the bands' velocities (r2SCAN, with PBEsol's spin-orbit correction) run on CuCo2Te4 (Fd-3m), spin-orbit: if heavy finished: r2SCAN plasma frequency = 2.69 eV
the bands' velocities (r2SCAN, with PBEsol's spin-orbit correction) run on HfZrAl5Si (Pmma) finished: r2SCAN plasma frequency = 3.44 eV